Relaxed structures from a DFT study of these cases:
- the Al-O pair (Al on W's site and interstitial O) in W (Im-3m); 108-site supercell
- Al on W's site in W (Im-3m); 108-site supercell
- interstitial O in W (Im-3m); 108-site supercell

They can include metastable forms, forms that only their symmetry keeps from distorting, and reference structures, such as a clean host or a free molecule. Many lattices were held, and may come from another functional. Learned potentials proposed many of the starting structures, and made any amorphous part.

A supercell with Al in place of W (1 Al and 107 W atoms), relaxed in r2SCAN:
108
Lattice="-9.5195 0 -9.5195 9.5195 -9.5195 0 -9.5195 -9.5195 0" pbc="T T T"
Al -7.933 -17.452 -7.933
W -11.108 -14.277 -7.933
W -7.933 -14.315 -7.933
W -4.758 -14.277 -7.933
W -14.277 -11.108 -7.933
W -11.106 -11.106 -7.933
W -7.933 -11.112 -7.933
W -4.76 -11.106 -7.933
W -1.589 -11.108 -7.933
W -14.315 -7.933 -7.933
W -11.112 -7.933 -7.933
W -7.933 -7.933 -7.933
W -4.754 -7.933 -7.933
W -1.551 -7.933 -7.933
W -11.106 -4.76 -7.933
W -7.933 -4.754 -7.933
W -4.76 -4.76 -7.933
W -7.933 -1.551 -7.933
W -6.333 -15.852 -6.333
W -9.519 -12.689 -6.346
W -6.346 -12.689 -6.346
W -3.173 -12.693 -6.347
W -12.689 -9.519 -6.346
W -9.519 -9.519 -6.347
W -6.347 -9.519 -6.347
W -3.177 -9.519 -6.346
W -0.013 -9.533 -6.333
W -12.689 -6.346 -6.346
W -9.519 -6.347 -6.347
W -6.347 -6.347 -6.347
W -3.177 -6.346 -6.346
W -0.013 -6.333 -6.333
W -9.519 -3.177 -6.346
W -6.346 -3.177 -6.346
W -3.173 -3.173 -6.347
W -6.333 -0.013 -6.333
W -4.758 -17.452 -4.758
W -7.933 -14.277 -4.758
W -4.762 -14.281 -4.762
W -1.588 -14.278 -4.758
W -11.107 -11.107 -4.758
W -7.933 -11.106 -4.76
W -4.758 -11.107 -4.758
W -1.584 -11.104 -4.762
W 1.587 -11.108 -4.758
W -11.106 -7.933 -4.76
W -7.933 -7.933 -4.754
W -4.76 -7.933 -4.76
W -1.589 -7.933 -4.758
W 1.587 -7.933 -4.795
W -7.933 -4.76 -4.76
W -4.758 -4.758 -4.758
W -1.584 -4.762 -4.762
W -4.762 -1.584 -4.762
W -3.173 -15.866 -3.173
W -6.347 -12.693 -3.173
W -3.173 -12.693 -3.173
W 0.001 -12.693 -3.173
W -9.519 -9.519 -3.177
W -6.346 -9.519 -3.177
W -3.173 -9.519 -3.173
W 0 -9.519 -3.17
W 3.173 -9.519 -3.17
W -9.519 -6.346 -3.177
W -6.346 -6.346 -3.177
W -3.173 -6.347 -3.173
W 0 -6.346 -3.17
W 3.173 -6.346 -3.17
W -6.347 -3.173 -3.173
W -3.173 -3.173 -3.173
W 0.001 -3.173 -3.173
W -3.173 0.001 -3.173
W -1.589 -17.452 -1.589
W -4.758 -14.278 -1.588
W -1.584 -14.281 -1.584
W 1.587 -14.277 -1.589
W -7.933 -11.108 -1.589
W -4.762 -11.104 -1.584
W -1.588 -11.107 -1.588
W 1.587 -11.106 -1.586
W 4.761 -11.107 -1.588
W -7.933 -7.933 -1.551
W -4.758 -7.933 -1.589
W -1.586 -7.933 -1.586
W 1.587 -7.933 -1.593
W 4.759 -7.933 -1.586
W -4.762 -4.762 -1.584
W -1.588 -4.758 -1.588
W 1.587 -4.76 -1.586
W -1.584 -1.584 -1.584
W -0.013 -15.852 -0.013
W -3.173 -12.693 0.001
W 0 -12.689 0
W 3.173 -12.689 0
W -6.333 -9.533 -0.013
W -3.17 -9.519 0
W 0.001 -9.519 0.001
W 3.173 -9.519 0.001
W 6.343 -9.519 0
W -6.333 -6.333 -0.013
W -3.17 -6.346 0
W 0.001 -6.347 0.001
W 3.173 -6.347 0.001
W 6.343 -6.346 0
W -3.173 -3.173 0.001
W 0 -3.177 0
W 3.173 -3.177 0
W -0.013 -0.013 -0.013

A supercell with O in place of W (1 O and 107 W atoms), relaxed in r2SCAN:
108
Lattice="-9.5195 0 -9.5195 9.5195 -9.5195 0 -9.5195 -9.5195 0" pbc="T T T"
W -9.49 -19.009 -9.49
W -9.49 -15.896 -9.49
W -6.376 -15.896 -9.49
W -12.693 -12.693 -9.516
W -3.173 -12.693 -9.516
W -15.896 -9.49 -9.49
O -7.933 -17.452 -7.933
W -11.098 -14.288 -7.933
W -7.933 -14.259 -7.933
W -4.768 -14.288 -7.933
W -14.288 -11.098 -7.933
W -11.107 -11.107 -7.933
W -7.933 -11.109 -7.933
W -4.759 -11.107 -7.933
W -1.578 -11.098 -7.933
W -14.259 -7.933 -7.933
W -11.109 -7.933 -7.933
W -7.933 -7.933 -7.933
W -4.757 -7.933 -7.933
W -1.607 -7.933 -7.933
W -11.107 -4.759 -7.933
W -7.933 -4.757 -7.933
W -4.759 -4.759 -7.933
W -7.933 -1.607 -7.933
W -6.376 -19.009 -6.376
W -9.49 -15.896 -6.376
W -6.376 -15.896 -6.376
W -12.693 -12.693 -6.35
W -3.173 -12.693 -6.35
W 0.03 -9.49 -6.376
W -3.172 -15.862 -6.342
W -9.524 -12.692 -6.342
W -6.342 -12.692 -6.342
W -0.004 -12.694 -6.342
W -12.692 -9.524 -6.342
W -9.521 -9.521 -6.345
W -6.345 -9.521 -6.345
W -3.174 -9.524 -6.342
W -9.521 -6.345 -6.345
W -6.345 -6.345 -6.345
W -3.174 -6.342 -6.342
W -6.342 -3.174 -6.342
W -4.768 -17.452 -4.768
W -7.933 -14.288 -4.768
W -4.768 -14.287 -4.768
W -1.592 -14.273 -4.754
W -11.112 -11.112 -4.754
W -7.933 -11.107 -4.759
W -4.754 -11.112 -4.754
W -1.579 -11.098 -4.768
W 1.587 -11.098 -4.768
W -11.107 -7.933 -4.759
W -7.933 -7.933 -4.757
W -4.759 -7.933 -4.759
W -1.578 -7.933 -4.768
W -7.933 -4.759 -4.759
W -4.754 -4.754 -4.754
W -1.579 -4.768 -4.768
W -4.768 -1.579 -4.768
W 1.587 -7.933 -4.74
W -3.173 -19.035 -3.173
W -6.342 -15.862 -3.172
W -3.173 -15.87 -3.173
W -0.004 -15.862 -3.174
W -9.516 -12.693 -3.173
W -6.35 -12.693 -3.173
W -3.173 -12.693 -3.173
W 0.004 -12.693 -3.173
W 3.169 -12.693 -3.173
W -9.524 -9.524 -3.174
W -6.342 -9.524 -3.174
W -3.173 -9.516 -3.173
W -0.004 -9.524 -3.172
W 3.177 -9.524 -3.172
W -3.173 -6.35 -3.173
W -6.342 -6.342 -3.174
W -0.004 -6.342 -3.172
W -3.173 -3.173 -3.173
W -1.578 -17.452 -1.578
W -4.754 -14.273 -1.592
W -1.579 -14.287 -1.579
W 1.587 -14.288 -1.578
W -7.933 -11.098 -1.578
W -4.768 -11.098 -1.579
W -1.592 -11.112 -1.592
W 1.587 -11.107 -1.588
W 4.766 -11.112 -1.592
W -7.933 -7.933 -1.607
W -4.768 -7.933 -1.578
W -1.588 -7.933 -1.588
W 1.587 -7.933 -1.589
W 4.761 -7.933 -1.588
W -4.768 -4.768 -1.579
W -1.592 -4.754 -1.592
W 1.587 -4.759 -1.588
W -1.579 -1.579 -1.579
W -3.174 -15.862 -0.004
W -6.342 -12.694 -0.004
W -0.004 -12.692 -0.004
W 3.177 -12.692 -0.004
W -3.172 -9.524 -0.004
W -0.001 -9.521 -0.001
W 3.174 -9.521 -0.001
W 6.345 -9.524 -0.004
W -3.172 -6.342 -0.004
W -0.001 -6.345 -0.001
W 3.174 -6.345 -0.001
W -0.004 -3.174 -0.004

A supercell with interstitial O (1 O and 108 W atoms), relaxed in r2SCAN:
109
Lattice="-9.5195 0 -9.5195 9.5195 -9.5195 0 -9.5195 -9.5195 0" pbc="T T T"
W -7.918 -17.499 -7.918
W -11.129 -14.279 -7.91
W -7.91 -14.279 -7.91
W -4.761 -14.279 -7.936
W -14.28 -11.107 -7.929
W -11.121 -11.059 -7.918
W -7.918 -11.059 -7.918
W -4.759 -11.107 -7.929
W -1.593 -11.124 -7.927
W -1.602 -7.98 -7.918
W -14.279 -7.932 -7.929
W -11.112 -7.915 -7.927
W -7.927 -7.915 -7.927
W -4.76 -7.932 -7.929
W -11.11 -4.76 -7.928
W -7.928 -4.76 -7.928
W -4.758 -4.76 -7.936
W -7.927 -1.604 -7.927
W -6.351 -15.858 -6.351
W -6.351 -12.7 -6.351
W -3.169 -6.339 -6.351
W -3.169 -3.181 -6.351
W -3.179 -15.862 -6.34
W -9.519 -12.678 -6.344
W -3.179 -12.696 -6.34
W -12.701 -9.512 -6.338
W -9.519 -9.499 -6.337
W -6.338 -9.512 -6.338
W -3.181 -9.526 -6.338
W 0 -9.54 -6.337
W 0 -6.361 -6.344
W -9.519 -6.34 -6.339
W -6.34 -6.343 -6.34
W -9.519 -3.179 -6.339
W -6.34 -3.177 -6.34
W -6.338 -0.007 -6.338
W -4.76 -17.452 -4.76
W -7.936 -14.279 -4.761
W -4.76 -14.279 -4.76
W -1.583 -14.279 -4.758
W -11.11 -11.107 -4.759
W -7.929 -11.107 -4.759
W -4.76 -11.106 -4.76
W -1.59 -11.107 -4.76
W 1.59 -11.107 -4.76
W -11.11 -7.932 -4.76
W -7.929 -7.932 -4.76
W -4.76 -7.933 -4.76
W -1.59 -7.932 -4.759
W 1.59 -7.932 -4.759
W -7.936 -4.76 -4.758
W -4.76 -4.76 -4.76
W -1.583 -4.76 -4.761
W -4.76 -1.586 -4.76
W -6.34 -15.862 -3.179
W -3.169 -15.858 -3.169
W -6.34 -12.696 -3.179
W -3.169 -12.7 -3.169
W 0 -12.678 -3.175
W -9.519 -9.54 -3.182
W -6.338 -9.526 -3.181
W -3.181 -9.512 -3.181
W 0 -9.499 -3.182
W 3.181 -9.512 -3.181
W -9.519 -6.361 -3.175
W -6.351 -6.339 -3.169
W -3.179 -6.343 -3.179
W 0 -6.34 -3.181
W -6.351 -3.181 -3.169
W -3.179 -3.177 -3.179
W 0 -3.179 -3.181
W -3.181 -0.007 -3.181
W -1.602 -17.499 -1.602
W -4.758 -14.279 -1.583
W -1.609 -14.279 -1.609
W 1.609 -14.279 -1.609
W -7.927 -11.124 -1.593
W -4.76 -11.107 -1.59
W -1.602 -11.059 -1.602
W 1.602 -11.059 -1.602
W 4.76 -11.107 -1.59
W -7.918 -7.98 -1.602
W -4.759 -7.932 -1.59
W -1.593 -7.915 -1.593
W 1.593 -7.915 -1.593
W 4.759 -7.932 -1.59
W -4.761 -4.76 -1.583
W -1.591 -4.76 -1.591
W 1.591 -4.76 -1.591
W -1.593 -1.604 -1.593
W 0 -16.211 0
O 0 -14.279 0
W -3.175 -12.678 0
W 3.175 -12.678 0
W 0 -12.347 0
W -6.337 -9.54 0
W -3.182 -9.499 0
W 3.182 -9.499 0
W 6.337 -9.54 0
W 0 -9.417 0
W -6.344 -6.361 0
W 6.344 -6.361 0
W -3.181 -6.34 0
W 0 -6.325 0
W 3.181 -6.34 0
W -3.181 -3.179 0
W 0 -3.195 0
W 3.181 -3.179 0
W 0 -0.102 0

A supercell with Al in place of W and interstitial O (1 Al, 1 O and 107 W atoms), relaxed in r2SCAN:
109
Lattice="-9.5195 0 -9.5195 9.5195 -9.5195 0 -9.5195 -9.5195 0" pbc="T T T"
Al -8.319 -17.452 -7.933
O -6.558 -17.452 -7.933
W -11.121 -14.27 -7.933
W -7.955 -14.284 -7.933
W -4.756 -14.279 -7.933
W -14.276 -11.106 -7.933
W -11.096 -11.108 -7.933
W -7.929 -11.112 -7.933
W -4.762 -11.111 -7.933
W -1.601 -11.115 -7.933
W -14.073 -7.933 -7.933
W -11.046 -7.933 -7.933
W -7.917 -7.933 -7.933
W -4.754 -7.933 -7.933
W -1.592 -7.933 -7.933
W -11.096 -4.757 -7.933
W -7.929 -4.754 -7.933
W -4.762 -4.755 -7.933
W -7.955 -1.582 -7.933
W -6.363 -15.843 -6.323
W -9.521 -12.685 -6.344
W -6.347 -12.692 -6.347
W -3.174 -12.693 -6.346
W -0.037 -9.551 -6.315
W -12.671 -9.526 -6.34
W -9.512 -9.521 -6.344
W -6.348 -9.522 -6.344
W -3.188 -9.524 -6.342
W 3.157 -9.542 -6.323
W -12.671 -6.34 -6.34
W -9.512 -6.344 -6.344
W -6.348 -6.344 -6.344
W -3.188 -6.342 -6.342
W -0.037 -6.315 -6.315
W -9.521 -3.181 -6.344
W -6.347 -3.173 -6.347
W -3.174 -3.173 -6.346
W -4.756 -17.452 -4.76
W -7.927 -14.279 -4.76
W -4.769 -14.285 -4.765
W -1.585 -14.273 -4.753
W -11.105 -11.112 -4.753
W -7.929 -11.109 -4.757
W -4.758 -11.11 -4.756
W -1.589 -11.109 -4.757
W 1.592 -11.106 -4.76
W -11.096 -7.933 -4.757
W -7.929 -7.933 -4.754
W -4.762 -7.933 -4.755
W -1.601 -7.933 -4.75
W 1.564 -7.933 -4.764
W -7.929 -4.757 -4.757
W -4.758 -4.756 -4.756
W -1.589 -4.757 -4.757
W -4.769 -1.581 -4.765
W -3.174 -15.866 -3.174
W -6.348 -12.693 -3.173
W -3.178 -12.693 -3.173
W -0.003 -12.693 -3.173
W 3.171 -12.693 -3.173
W -9.521 -9.522 -3.181
W -6.347 -9.519 -3.173
W -3.174 -9.52 -3.173
W -0.002 -9.522 -3.165
W 3.173 -9.519 -3.173
W -9.521 -6.344 -3.181
W -6.347 -6.347 -3.173
W -3.174 -6.346 -3.173
W -0.002 -6.344 -3.165
W 3.173 -6.347 -3.173
W -3.178 -3.173 -3.173
W -0.003 -3.173 -3.173
W -3.174 0 -3.174
W -1.601 -17.452 -1.596
W -4.758 -14.275 -1.591
W -1.589 -14.276 -1.59
W 1.592 -14.279 -1.587
W -7.927 -11.106 -1.587
W -4.769 -11.1 -1.581
W -1.585 -11.112 -1.593
W 1.591 -11.109 -1.589
W 4.762 -11.11 -1.591
W -7.955 -7.933 -1.582
W -4.756 -7.933 -1.586
W -1.576 -7.933 -1.589
W 1.59 -7.933 -1.592
W 4.757 -7.933 -1.591
W -4.769 -4.765 -1.581
W -1.585 -4.753 -1.593
W 1.591 -4.757 -1.589
W -1.589 -1.59 -1.59
W -0.037 -15.835 -0.031
W 3.157 -15.843 -0.023
W -3.174 -12.692 0
W -0.002 -12.685 -0.002
W 3.173 -12.692 0.001
W -6.363 -9.542 -0.023
W -3.152 -9.526 -0.007
W 0.008 -9.521 -0.002
W 3.172 -9.522 -0.002
W 6.332 -9.524 -0.004
W -3.152 -6.34 -0.007
W 0.008 -6.344 -0.002
W 3.172 -6.344 -0.002
W 6.332 -6.342 -0.004
W -3.174 -3.174 0
W -0.002 -3.181 -0.002
W 3.173 -3.173 0.001
W -0.037 -0.031 -0.031

A supercell with Al in place of W and interstitial O (1 Al, 1 O and 107 W atoms), relaxed in r2SCAN:
109
Lattice="-9.5195 0 -9.5195 9.5195 -9.5195 0 -9.5195 -9.5195 0" pbc="T T T"
W -3.172 -12.687 -9.519
W -9.524 -3.178 -9.519
O -14.274 -9.514 -8.653
Al -7.945 -17.438 -7.914
W -11.105 -14.286 -7.934
W -7.936 -14.304 -7.935
W -4.758 -14.231 -7.929
W -14.28 -11.302 -7.875
W -11.099 -11.113 -7.928
W -7.931 -11.111 -7.935
W -4.759 -11.097 -7.935
W -1.588 -11.106 -7.935
W -11.107 -7.926 -7.929
W -7.932 -7.935 -7.934
W -4.753 -7.94 -7.935
W -1.55 -7.934 -7.935
W -14.324 -7.727 -7.88
W -11.103 -4.754 -7.934
W -7.935 -4.761 -7.933
W -4.759 -4.802 -7.93
W -7.938 -1.56 -7.93
W -6.349 -15.81 -6.305
W -3.159 -15.833 -6.327
W -9.517 -12.689 -6.344
W -6.349 -12.679 -6.344
W -3.169 -12.683 -6.346
W -12.664 -9.52 -6.294
W -9.512 -9.519 -6.349
W -6.349 -9.519 -6.349
W -3.173 -9.519 -6.349
W -0.018 -9.534 -6.334
W 3.162 -9.536 -6.283
W -6.35 -6.355 -6.344
W -3.174 -6.355 -6.345
W -9.518 -6.347 -6.347
W -0.014 -6.332 -6.33
W -9.52 -3.177 -6.345
W -6.358 -3.214 -6.325
W -3.159 -3.211 -6.324
W -4.758 -17.448 -4.751
W -7.938 -14.268 -4.75
W -4.761 -14.265 -4.752
W -1.585 -14.271 -4.754
W -11.109 -11.108 -4.757
W -7.938 -11.104 -4.764
W -4.758 -11.103 -4.763
W -1.58 -11.102 -4.766
W 1.588 -11.109 -4.759
W -11.106 -7.932 -4.76
W -7.937 -7.933 -4.758
W -4.76 -7.939 -4.765
W -1.586 -7.934 -4.762
W 1.584 -7.929 -4.791
W -7.939 -4.767 -4.755
W -1.58 -4.768 -4.755
W -4.762 -1.59 -4.754
W -4.758 -4.775 -4.749
W -3.173 -15.864 -3.169
W -6.348 -12.693 -3.175
W -3.169 -12.693 -3.176
W 0.006 -12.696 -3.178
W -9.532 -9.52 -3.184
W -6.353 -9.519 -3.185
W -3.168 -9.519 -3.182
W 0.014 -9.519 -3.177
W 3.179 -9.52 -3.165
W 6.341 -9.518 -3.166
W -9.526 -6.342 -3.182
W -6.349 -6.347 -3.178
W -3.171 -6.348 -3.174
W 0.005 -6.343 -3.174
W 3.173 -6.343 -3.164
W -6.346 -3.177 -3.169
W -3.172 -3.176 -3.168
W -0.005 -3.179 -3.177
W -1.592 -17.45 -1.592
W -4.758 -14.286 -1.588
W -1.584 -14.283 -1.586
W 1.584 -14.273 -1.591
W -7.961 -11.123 -1.611
W -4.765 -11.125 -1.626
W -1.56 -11.119 -1.609
W 1.591 -11.106 -1.59
W 4.761 -11.108 -1.586
W -7.963 -7.918 -1.576
W -4.76 -7.913 -1.633
W -1.559 -7.922 -1.605
W 1.591 -7.933 -1.595
W 4.76 -7.932 -1.584
W -4.762 -4.754 -1.583
W -1.588 -4.757 -1.589
W 1.584 -4.764 -1.587
W -1.59 -1.586 -1.587
W -6.492 -9.54 -0.077
W -3.018 -9.526 -0.058
W -0.016 -15.85 -0.013
W 3.177 -15.842 -0.017
W -3.166 -12.704 -0.003
W 0.004 -12.689 0.001
W 3.172 -12.683 0
W 0.028 -9.519 -0.001
W 3.177 -9.518 0.001
W 6.344 -9.519 0
W 3.173 -6.352 0.001
W 6.344 -6.352 0
W -3.165 -6.338 -0.003
W 0.005 -6.346 0.001
W 3.165 -3.186 -0.004
W -0.025 -0.01 -0.018

A supercell with Al in place of W and interstitial O (1 Al, 1 O and 107 W atoms), relaxed in r2SCAN:
109
Lattice="-9.5195 0 -9.5195 9.5195 -9.5195 0 -9.5195 -9.5195 0" pbc="T T T"
W -15.866 -12.681 -9.51
W -12.688 -12.685 -9.514
W -9.524 -12.696 -9.514
W -6.346 -12.705 -9.51
W -9.519 -9.52 -9.517
W -6.347 -9.525 -9.512
W -3.177 -9.522 -9.516
W -9.519 -6.346 -9.517
W -6.347 -6.341 -9.512
W -3.177 -6.344 -9.516
W -12.688 -3.181 -9.514
W -9.524 -3.17 -9.514
Al -7.935 -17.452 -7.935
W -11.115 -14.271 -7.939
W -7.933 -14.314 -7.937
W -4.757 -14.279 -7.933
W -14.276 -11.106 -7.933
W -11.099 -11.109 -7.938
W -7.932 -11.116 -7.929
W -4.762 -11.11 -7.928
W -1.596 -11.115 -7.939
W -14.306 -7.933 -7.945
W -11.098 -7.933 -7.94
W -7.927 -7.933 -7.927
W -4.76 -7.933 -7.927
W -1.572 -7.933 -7.942
W -11.099 -4.757 -7.938
W -4.762 -4.755 -7.928
W -7.932 -4.749 -7.929
W -7.933 -1.552 -7.937
W -6.33 -15.826 -6.376
W -15.85 -9.559 -6.376
W -12.659 -9.529 -6.364
W -0.048 -9.546 -6.361
W -12.659 -6.337 -6.364
W -0.048 -6.32 -6.361
W -9.52 -12.688 -6.348
W -6.346 -12.681 -6.344
W -3.171 -12.691 -6.348
W -9.513 -9.521 -6.349
W -6.348 -9.521 -6.345
W -3.183 -9.522 -6.349
W -9.513 -6.345 -6.349
W -6.348 -6.345 -6.345
W -3.183 -6.344 -6.349
W -9.52 -3.178 -6.348
W -6.346 -3.185 -6.344
W -3.171 -3.175 -6.348
W 1.408 -7.933 -4.872
W -4.592 -17.452 -4.806
W -7.941 -14.27 -4.764
W -4.754 -14.273 -4.767
W -1.582 -14.276 -4.757
W -11.102 -11.109 -4.757
W -7.933 -11.102 -4.76
W -4.76 -11.104 -4.758
W -1.591 -11.106 -4.76
W 1.578 -11.115 -4.764
W -11.073 -7.933 -4.763
W -7.928 -7.933 -4.751
W -4.766 -7.933 -4.76
W -1.622 -7.933 -4.764
W -7.933 -4.764 -4.76
W -4.76 -4.762 -4.758
W -1.591 -4.759 -4.76
W -4.754 -1.593 -4.767
O 3.152 -7.933 -3.955
W -3.166 -15.86 -3.166
W -9.521 -12.687 -3.174
W -6.347 -12.657 -3.169
W -3.171 -12.686 -3.174
W -0.001 -12.699 -3.174
W -9.517 -9.518 -3.177
W -6.347 -9.514 -3.178
W -3.176 -9.517 -3.174
W -0.007 -9.525 -3.168
W -6.347 -6.352 -3.178
W -9.517 -6.348 -3.177
W -3.176 -6.348 -3.174
W -0.007 -6.341 -3.168
W -6.347 -3.209 -3.169
W -3.171 -3.179 -3.174
W -3.166 -0.006 -3.166
W -6.345 -15.688 -3.112
W 3.175 -9.697 -3.112
W -1.582 -17.452 -1.589
W -1.583 -14.28 -1.583
W 1.584 -14.284 -1.587
W -4.745 -14.244 -1.566
W -7.935 -11.102 -1.587
W -4.759 -11.097 -1.582
W -1.588 -11.108 -1.588
W 1.575 -11.138 -1.566
W 4.774 -11.142 -1.566
W -7.933 -7.933 -1.553
W -4.755 -7.933 -1.593
W -1.592 -7.933 -1.588
W -4.759 -4.769 -1.582
W -1.588 -4.758 -1.588
W 1.575 -4.728 -1.566
W -1.583 -1.586 -1.583
W 1.563 -7.933 -1.543
W 4.783 -7.933 -1.537
W -0.016 -15.855 -0.015
W -6.33 -9.527 -0.02
W -3.165 -9.518 -0.002
W -6.33 -6.339 -0.02
W -3.165 -6.348 -0.002
W -0.016 -0.011 -0.015

A supercell with Al in place of W and interstitial O (1 Al, 1 O and 107 W atoms), relaxed in r2SCAN:
109
Lattice="-9.5195 0 -9.5195 9.5195 -9.5195 0 -9.5195 -9.5195 0" pbc="T T T"
W -12.7 -12.691 -9.512
Al -7.943 -17.5 -7.933
W -7.963 -14.619 -7.933
W -11.106 -14.283 -7.933
W -4.721 -14.303 -7.933
O -7.49 -12.742 -7.933
W -14.275 -11.109 -7.933
W -11.107 -11.102 -7.933
W -4.731 -11.085 -7.933
W -1.589 -11.111 -7.933
W -7.984 -10.855 -7.933
W -14.297 -7.952 -7.933
W -1.573 -7.954 -7.933
W -11.119 -7.916 -7.933
W -7.937 -7.864 -7.933
W -4.753 -7.919 -7.933
W -11.102 -4.755 -7.933
W -4.759 -4.756 -7.933
W -7.929 -4.735 -7.933
W -7.931 -1.549 -7.933
W -3.181 -3.172 -6.354
W -6.326 -15.885 -6.324
W -9.567 -12.689 -6.312
W -6.297 -12.696 -6.282
W -3.165 -12.691 -6.344
W -12.691 -9.518 -6.344
W -9.539 -9.474 -6.333
W -6.343 -9.502 -6.339
W -3.175 -9.518 -6.343
W -0.018 -9.543 -6.327
W -0.035 -6.385 -6.316
W -12.686 -6.347 -6.342
W -9.523 -6.333 -6.343
W -6.345 -6.337 -6.344
W -3.182 -6.347 -6.345
W -9.518 -3.175 -6.344
W -6.346 -3.174 -6.346
W -6.33 -0.017 -6.33
W -4.752 -17.459 -4.751
W -7.937 -14.288 -4.754
W -4.751 -14.285 -4.75
W -1.586 -14.274 -4.755
W -11.103 -11.114 -4.761
W -7.936 -11.1 -4.759
W -1.583 -11.103 -4.757
W 1.589 -11.111 -4.754
W 1.587 -7.95 -4.777
W -11.112 -7.927 -4.753
W -7.931 -7.92 -4.751
W -4.757 -7.928 -4.757
W -7.93 -4.755 -4.758
W -4.755 -4.756 -4.758
W -1.582 -4.758 -4.763
W -4.758 -1.585 -4.761
W -4.747 -11.104 -4.746
W -1.598 -7.94 -4.749
W -3.172 -15.868 -3.171
W -6.346 -12.692 -3.167
W -3.17 -12.693 -3.167
W 0.006 -12.691 -3.18
W -12.692 -9.518 -3.174
W -9.522 -9.52 -3.177
W -6.347 -9.52 -3.177
W -3.173 -9.518 -3.173
W -0.003 -9.52 -3.169
W 3.173 -9.52 -3.17
W -9.522 -6.345 -3.18
W -6.346 -6.346 -3.179
W -3.172 -6.349 -3.176
W -0.003 -6.345 -3.166
W 3.174 -6.346 -3.168
W -6.346 -3.172 -3.179
W -3.17 -3.174 -3.179
W 0.006 -3.172 -3.166
W -1.598 -17.459 -1.597
W -4.755 -14.275 -1.589
W -1.582 -14.277 -1.583
W 1.583 -14.288 -1.592
W -7.93 -11.111 -1.592
W -4.758 -11.104 -1.585
W -1.584 -11.114 -1.585
W 1.583 -11.1 -1.587
W 4.773 -11.104 -1.6
W -7.933 -7.95 -1.569
W -4.752 -7.939 -1.595
W -1.593 -7.927 -1.594
W 1.588 -7.92 -1.596
W 4.763 -7.928 -1.59
W -4.751 -4.765 -1.596
W -1.586 -4.754 -1.592
W 1.589 -4.755 -1.588
W -1.583 -1.584 -1.589
W 3.223 -12.696 -0.065
W -0.035 -15.905 -0.03
W -0.048 -12.689 -0.035
W -6.33 -9.537 -0.017
W -3.171 -9.518 -0.002
W -0.02 -9.474 -0.013
W 3.177 -9.502 -0.007
W 6.345 -9.518 -0.003
W -6.326 -6.365 -0.022
W -3.166 -6.347 -0.005
W -0.003 -6.333 -0.003
W 3.174 -6.337 -0.002
W 6.338 -6.347 -0.001
W -3.165 -3.172 -0.003
W 0.002 -3.175 -0.003
W 3.174 -3.174 0
W -0.018 -0.024 -0.019
